Simulation summary

According to transition-state theory on rev-vdW-DF2//r2SCAN+rVV10, TaCl5 adsorbed on amorphous SiO₂ with 4.1×10¹⁴ OH/cm² (supercell area 1.45 nm², p_gas = 10 Pa) (remark: not checked against measurements; one patch of a glass that a learned potential made; the slab has a lower form) has a common logarithm of the fraction of sites occupied by the intact molecule at equilibrium at 250 °C, disregarding reactions of -4.8. At the transition-state theory on r2SCAN+rVV10 level, CF3C2H4SH adsorbed on a-Si₃N₄ with 4.3 NH₂/nm² and 4.3 NH/nm² (supercell area 1.16 nm², p_gas = 10 Pa) (remark: not checked against measurements; one patch of a glass that a learned potential made; the slab has a lower form) shows a common logarithm of the fraction of sites occupied by the intact molecule at equilibrium at 250 °C, disregarding reactions of -6.6. At the transition-state theory on optB88-vdW//r2SCAN+rVV10 level, H2 adsorbed on a full inhibitor layer of benzaldehyde (bound by benzaldehyde → C7H5O* + ½ H2; 2.0 per nm²) on pristine W(110) (supercell area 1.48 nm², p_gas = 10 Pa) (remark: r2SCAN+rVV10 missed its lab check on layers' densities and losses) shows a common logarithm of the fraction of sites occupied by the intact molecule at equilibrium at 250 °C, disregarding reactions of -8.6. According to transition-state theory on r2SCAN+rVV10, bis(ethylcyclopentadienyl)ruthenium adsorbed on a full inhibitor layer of 1,2,4-triazole (bound by triazole → C2H3N3*; 3.8 per nm²), less one molecule per cell, on pristine Ru(0001) (supercell area 1.57 nm², p_gas = 10 Pa) (remark: not checked against measurements; with estimated vibrations) has a common logarithm of the fraction of sites occupied by the intact molecule at equilibrium at 250 °C, disregarding reactions of -4.9.